Computed values

With HSE06 hybrid DFT, we obtain for Hf2ZrTaSi2 (Fmm2) a density of states within about 0.4 eV of the Fermi level of 0.334 states/eV per atom.

With AM05, we obtain for Nb6TeS (Pm-3) a density of states within about 0.4 eV of the Fermi level of 0.556 states/eV per atom.

With HSE06+D3(BJ), we obtain for TaSn3S8 (P2/m) a density of states within about 0.4 eV of the Fermi level of 0.147 states/eV per atom.

With N12, we obtain for Y(La) in T′-lanthanum copper oxide (1 out of 10) a density of states within about 0.4 eV of the Fermi level of 0.256 states/eV per atom.

With r2SCAN meta-GGA, we obtain for Ti4Co7Ge6 (Im-3m) a density of states within about 0.4 eV of the Fermi level of 0.742 states/eV per atom.

With r2SCAN meta-GGA, we obtain for F substituting for C in CV2 (P-3m1) (1 in 9) a density of states within about 0.4 eV of the Fermi level of 0.617 states/eV per atom.

Calculations on neutral Au(Pd) in Pd2Au (I4/mmm) (27 atoms/cell) with MS-PBEl yield a density of states within about 0.4 eV of the Fermi level of 1.149 states/eV per atom.

Calculations on LaSc2O4 (Fd-3m) with DFT-LDA yield a density of states within about 0.4 eV of the Fermi level of 0.411 states/eV per atom.

With r2SCAN meta-GGA, we obtain for a neutral Ni vacancy (site 2 of 4) in V2Ni9Ge (P4/mmm) (48-atom cell) a density of states within about 0.4 eV of the Fermi level of 0.837 states/eV per atom, a spin polarisation near the Fermi level of 39.90 %, a net spin moment of the cell of 6.428 μB and a largest spin moment on one atom of 0.813 μB.

With r2SCAN meta-GGA, we obtain for Y substituting for Pt in Ti3Pt (Pm-3n) (12.5% Y) a density of states within about 0.4 eV of the Fermi level of 1.115 states/eV per atom.

Calculations on Pt4Pd5In4 (P-1) with optB88-vdW yield a density of states within about 0.4 eV of the Fermi level of 0.431 states/eV per atom.

With SCAN, we obtain for B(C) in Hf2Ti2CN3 (P4/mmm) (1 out of 4) a density of states within about 0.4 eV of the Fermi level of 0.342 states/eV per atom.

With HSE06 hybrid DFT, we obtain for Ba(La) in LaIr3Pt2 (P6/mmm) (1 out of 6) a density of states within about 0.4 eV of the Fermi level of 0.562 states/eV per atom.

Calculations on Ge(Si) in Ti3SiN2 (P6_3/mmc) (1 out of 8) with HSE06 hybrid DFT yield a density of states within about 0.4 eV of the Fermi level of 0.285 states/eV per atom.

Calculations on neutral V(Sr) in SrAuZnSi2 (I-4m2) (25 atoms/cell) with r2SCAN meta-GGA yield a density of states within about 0.4 eV of the Fermi level of 0.275 states/eV per atom.

With DFT (PBEsol), we obtain for neutral Sn(Au) (next to 1 Au, 1 In and 6 Sn) in Au4In3Sn2Sb (P3m1) (30 atoms/cell) a density of states within about 0.4 eV of the Fermi level of 0.380 states/eV per atom.

With r2SCAN meta-GGA, we obtain for neutral Al(Ag) in La3Ag2Al7 (R-3m) (48 atoms/cell) a density of states within about 0.4 eV of the Fermi level of 0.361 states/eV per atom.

With DFT (PBEsol), we obtain for aluminium (Al) (I4/mmm) a density of states within about 0.4 eV of the Fermi level of 0.391 states/eV per atom.

With HSEsol, we obtain for neutral In(Y) in YCoIn5 (P4/mmm) (28 atoms/cell) a density of states within about 0.4 eV of the Fermi level of 0.362 states/eV per atom.

Calculations on neutral Pd(Pt) (3-fold site) in Pt2Pd4GeSi2 (P1) (27 atoms/cell) with DFT-LDA yield a density of states within about 0.4 eV of the Fermi level of 0.227 states/eV per atom.

Calculations on Co2HfSi2 (I4/mmm) with r2SCAN+rVV10+SOC yield a density of states within about 0.4 eV of the Fermi level of 0.475 states/eV per atom.

Calculations on Hf(Ta) (next to 8 W) in Ta4W3Ir (Pmmm) (x_Hf = 4.17%) with r2SCAN meta-GGA yield a density of states within about 0.4 eV of the Fermi level of 0.502 states/eV per atom.

With r2SCAN meta-GGA, we obtain for ZrNbGa (P4/nmm) a density of states within about 0.4 eV of the Fermi level of 0.764 states/eV per atom.

With r2SCAN meta-GGA, we obtain for Mn substituting for Cr (next to 5 Cr and 7 Rh) in Cr3Rh4 (C2/m) (8.33% Mn) (remark: doubtful) a density of states within about 0.4 eV of the Fermi level of 0.920 states/eV per atom, a spin polarisation near the Fermi level of 20.81 %, a net spin moment of the cell of 9.237 μB and a largest spin moment on one atom of 3.763 μB.